When HfW₄Re₃Os₂ (P4/mmm) is calculated with r2SCAN, the energy of formation is 0.01 eV/atom.
We ran PBE on EuGd₃Al₄ (I4/mmm) and found that its energy of formation is -0.36 eV/atom.
We ran r2SCAN on Fe8N7 (R3m) and found that its energy of formation is -0.06 eV/atom.
We ran PBE on Bi₂Br₃F₃ (P2₁) (non-spin-polarized) and found that its energy of formation is -1.53 eV/atom.